| compound | symmetry | theory | result |
|---|---|---|---|
| Na3GaS3 | P21/c | HSE | computed least direct gap 4.04 eV; computed band gap with spin-orbit coupling 3.98 eV |
| Sc3Mg2Pd3 | P63/mcm | r²SCAN | states at the Fermi level per eV per atom of its element (Sc 3d) 1.33; states at the Fermi level per eV per atom of its element (Pd 4d) 0.14 |